rhombohedral Ir3Sn2Pb (R32) by PET-OMat-S (machine-learned potential) → lowest optical-branch frequency at the BZ center (negative for an imaginary mode) 55.66 cm-1